## Ir48Ta12N40 (amorphous), melt-quenched, atoms at rest
r2SCAN + Kubo-Greenwood on PBEsol geometries results
remark: this method missed its lab check on glasses; some light atoms bonded to each other; its elements have begun to separate, so it may depend on the cell's size; not fully relaxed; a learned potential made the glass
ρ_0: 236 micro-ohm cm